First-principles data

With r²SCAN, we obtain for a Ga atom (bonded to 4 O; 3.97 Å from the defect) at an O vacancy (charge 0; the missing O was bonded to 1 In, 1 Ga and 1 Zn; nearest metals Zn at 2.2 Å, In at 2.2 Å, Ga at 2.6 Å, Zn at 3.2 Å and Zn at 3.3 Å) in amorphous InGaZnO4 of low density (5.53 g/cm³) (remark: not checked against measurements; a learned potential made the glass; it may ionize in a larger cell; with the core hole its sign may differ) a Ga 1s BE shift (initial state only) vs. mean Ga BE of the defect-free film of -0.29 eV and an initial-state Ga 1s core-level shift (CLS) from the same atom's binding energy in the pristine structure of -0.13 eV.